[transition-state theory on RPBE//r2SCAN+rVV10] Si(110) with H termination away from the reaction site, reaction Ge2H5* → GeH* + GeH4(g) (elimination from an adsorbed fragment; the group's GeH3 leaves with one of its own H atoms) at two bonded surface atoms (Si-Ge2H5 and Si-H), 1.25 nm² cell (remark: not checked against measurements; the products lie above the transition state): log10 of the rate constant of crossing the barrier in s⁻¹ (400 °C) = 2.6, log10 of the rate constant of crossing the barrier in s⁻¹ (600 °C) = 5.0, log10 of the rate constant of crossing the barrier in s⁻¹ (800 °C) = 6.6, log10 of the rate constant of crossing the barrier in s⁻¹ (1000 °C) = 7.6
[transition-state theory on ωB97M-V//r2SCAN+rVV10] a-SiO2, surface OH number density = 4.1 per nm², etch step (*O)3SiF + HF(g) + H2O(g) → (*O)2SiF2 + *OH + H2O(g) (HF breaking the Si-O back bond, with H2O as the proton's relay), at a site where one Si atom starts bonded to F at 1.58, O at 1.60, O at 1.61, O at 1.63 Å, 1.45 nm² cell (remark: r2SCAN+rVV10 missed its lab check on barriers; one patch of a glass that a learned potential made; one site of one small amorphous model; the reference surface relaxed to a lower form; the surface is metastable, as it has a lower form): log10 of the rate constant of crossing the barrier in s⁻¹ (from the adsorbed state, 25 °C) = -4.0, log10 of the rate constant of crossing the barrier in s⁻¹ (from the adsorbed state, 250 °C) = 2.5, log10 of the rate constant of crossing the barrier in s⁻¹ (from the adsorbed state, 600 °C) = 5.9
[transition-state theory on ωB97M-V//r2SCAN+rVV10 with a CCSD(T) cluster correction] Cl-covered Si(001)-2×1, reaction SiCl2(g) + Cl* → SiCl3* (insertion in a surface bond) at a surface Ge atom next to Si, 2.36 nm² cell (remark: not checked against measurements): log10 of the rate constant of crossing the barrier in s⁻¹ (from the adsorbed state, 800 °C) = 9.9